[r²SCAN] Y2RuPt3Al4 (P-4m2): ρλ figure of merit along the worst transport axis = 24.3 ×10⁻¹⁶ Ω m²
[r²SCAN] Rh5Pt3 (P4/mmm): electronic DOS at the Fermi energy = 1.43 per eV per atom
[r²SCAN] InGaSn2 (P4/mmm): bulk modulus B0 = 48 GPa
[r2SCAN+U] BaCoRuO6 (P312): me* (∥ ab) = 1.4 m₀, electron effective mass along [001] = 14 m₀